Calculated properties

amorphous InGaZnO4 (cooled at 270 K/ps), Zn atom (bonded to 4 O; 3.42 Å from the defect) at interstitial H (charge -1; as a hydroxyl; nearest metals Ga at 2.5 Å, Ga at 2.6 Å, Zn at 2.6 Å, Ga at 2.8 Å and Zn at 2.9 Å) by DFT (r2SCAN) (remark: such values missed their lab check; a learned potential made the glass; it may ionize in a larger cell; metals trap two of the electrons, and in HSE06 such forms are almost never as stable as charge +1; the sign means little, as η is near 1) → nuclear quadrupole coupling constant C_Q of ⁶⁷Zn 20.2 MHz, electric field gradient asymmetry parameter 0.94